Crystal	Symmetry	Case	Method	Remark	Mean electron mass [electron masses]
C4H6O2	#14	at a pressure of 6 GPa	rMS-RPBEl	doubtful	5.97
Sc3GaAl2N6	Cm	+0.8% uniaxial strain along [001]	SCAN	-	0.80
HfSnO4	#115	at a pressure of 3 GPa	MS2	-	0.29
GaAlB2As4	#1	-	DFT-PBEsol	-	0.24
AgKMnTe2	I-4m2	-	DFT-PBEsol	-	1.10
LaTaN2O	#69	biaxial ε_∥ = +0.75%, (001) plane	DFT-PBEsol	-	0.34
MgPb4SSe4	#87	-	BEEF-vdW	-	0.23
GaAlSb2	#25	-	TASK	doubtful	0.11